[RPA+rSE@PBEsol//r²SCAN+rVV10] RuCp2 adsorbed on bare β-Si3N4(0001), molecular adsorbate, areal density 0.67 nm⁻² (remark: not checked against measurements; partly dissociated, with a bond stretched by over 18%; the surface is metastable, as it has a lower form): energy of adsorption, negative when adsorption is favorable = -2.38 eV
[r²SCAN + defect scattering theory] tantalum disilicide (TaSi2) (P6_222), phosphorus dopant on a silicon site (remark: not checked against measurements): orientationally averaged specific residual resistivity (dilute limit) = 4.33 μΩ cm per at.%, a-axis residual resistivity per atomic percent in the dilute limit = 4.87 μΩ cm per at.%, residual resistivity increase per at.% of defects along [001], dilute limit = 3.24 μΩ cm per at.%
[r²SCAN-D4//ωB97X-D3(BJ)] dissociative electron capture by gaseous ScF2 to give ScF + F⁻ (remark: not checked against measurements): reaction threshold energy from thermochemistry at 0 K = 3.31 eV
[optB88-vdW//r²SCAN+rVV10] clean ruthenium (0001) surface, reaction HfI4 → HfI3* + I* at a full inhibitor layer of (dimethylamino)trimethylsilane (bound by SiMe3(NMe2) → SiC5H14N* + ½ H2; 1.9 per nm²), supercell area of 1.57 nm² (remark: not checked against measurements; other bonds change too; the inhibitors move aside, over an unknown barrier): reaction energy with the products still adsorbed, referenced to the separated reactants = -2.93 eV
[transition-state theory on optB88-vdW//r²SCAN+rVV10] amorphous SiO2 with a methylated surface, used as a model of SiOCH, having 2.8 Si-CH3 and 1.4 OH per square nanometer, RuO4 adsorbed on a full inhibitor layer of butyltrihydroxysilane (bound by Si(nBu)(OH)3 → SiC4H11O3* + H*; 2.8 per nm²), less one molecule per cell,, in-plane cell area 1.45 nm², pressure of the gas 10 Pa (remark: not checked against measurements; one patch of a glass that a learned potential made; the slab may have a lower form; with estimated vibrations): log10(θ) at adsorption-desorption equilibrium for the intact molecule, 250 °C, reactions ignored = -4.2
[DLPNO-CCSD(T)/CBS//B3LYP-D4 plus ωB97M-V/SMD solvation] SiH(SiH3)2-SiH3 + 2 HF (aqueous Si–Si cleavage, Si cluster model), 3 more waters included explicitly, 1 mol dm⁻³ etchant with its components already associated, proceeds associatively (remark: this method missed its lab check): free energy of the pre-reaction complex with respect to the isolated reactants at 25 °C = 34.6 kJ mol⁻¹, free energy of TS1 with respect to the isolated reactants at 25 °C (Si–F formation with 2 H transfers) = 131.8 kJ mol⁻¹, ΔG(separated reactants → intermediate adduct) at 25 °C = 123.7 kJ mol⁻¹, free-energy change at 25 °C on going from the separated reactants to the second transition state (in which Si–Si breaks and H is transferred) = 148.9 kJ mol⁻¹, relative free energy of the product complex (PC) at 25 °C, with the sum of the isolated reactants set to zero = -25.8 kJ mol⁻¹
[DLPNO-CCSD(T)/CBS//B3LYP-D4 plus ωB97M-V/SMD solvation] aqueous cleavage of the Ge-Ge bond of GeH3-GeH3 (a cluster model of germanium) by F⁻, explicit solvation by 3 extra waters, 1 molar etchant, direct channel, not via an adduct (remark: this method missed its lab check; the change with temperature is unreliable; ωB97M-V's barriers for Ge and SiGe are far above those from measured etch rates): log10 of the Eyring rate constant per bond (s⁻¹) at 80 °C and 1 M etchant = -13.3
[ωB97M-V/C-PCM//B3LYP-D4] aqueous ScF2(H2O)-OSc(OH)2(H2O) + F⁻ reaction (Sc–O cleavage, Sc2O3 cluster model), alternative path (not the lowest found) with the incoming ligand adding to the metal first, 3 extra explicit waters, 1 M etchant (remark: this method missed its lab check; the metal has fewer neighbors than in many solids, so may react far more easily than its film; the metal may hold too few waters; ωB97M-V's barriers on metals are below measured ones; forms with a further bridge, which can be much lower, were left out): largest free energy barrier at 25 °C measured from the reactants or any preceding minimum = 62.8 kJ mol⁻¹
[r²SCAN] wurtzite aluminium nitride (P6_3mc), defect pair of a sulfur dopant on a nitrogen site and a vacancy on the aluminum sublattice, charge -2, atom: N with 3 Al at 1.78 to 1.80 Å, 2.1 Å from the defect: ground-state Bader charge of N = -2.31 e, N Bader charge variation ΔQ with respect to the perfect lattice = 0.09 e
[RPBE//r²SCAN+rVV10] clean Si(001)-(2×1) surface with one As substituted just below the reaction site, reaction GeH4(g) → GeH3* + H* (dissociative adsorption) at the two atoms of one dimer (bare Si and bare Si), surface supercell of 2.36 nm² (remark: r2SCAN+rVV10 missed its lab check on barriers; its electronic state is in doubt): surface reaction barrier from the adsorbed reactant, E_act = 0.27 eV, ΔE‡ measured from the infinitely separated reactants = 0.41 eV, reverse activation barrier E_a(rev) = 2.01 eV, overall activation energy, largest rise from any state to a later one = 0.41 eV
[r²SCAN] single H atom inserted into amorphous TiSi, one structural model, energetically preferred site, distances to Ti: 1.84, 1.90, 1.94, 1.96 Å (remark: a learned potential made the glass): H vibrational frequency (frozen host, lowest of three modes) = 1059 cm⁻¹, frequency of the second-lowest of the three hydrogen vibrational modes with the host held fixed = 1186 cm⁻¹, hydrogen vibrational wavenumber in the fixed host (highest of three modes) = 1397 cm⁻¹
[r²SCAN-D4/SMD//B3LYP-D4] H3PO4 + Sb(OH)2(OSb(OH)2) → P(O)(OH)2(OSb(OH)2) + Sb(OH)3 (in aqueous solution), in pure water, 1 M undissociated molecules, continuum solvation only (remark: checked against only a few measurements): Δ_rG(25 °C) = -27.1 kJ mol⁻¹